Simulation summary

C$_{16}$H$_{11}$BrO in Pc | r2SCAN+rVV10 | nearest neighbours (C–H) 1.08 Å | nearest neighbours (C–O) 1.23 Å | nearest neighbours (C–C) 1.35 Å | nearest neighbours (C–Br) 1.90 Å